Calculated properties

- 1T-RhTe2 in P-3m1: PBEsol average DOS within approximately ±0.2 eV of the Fermi level 0.538 states/eV per atom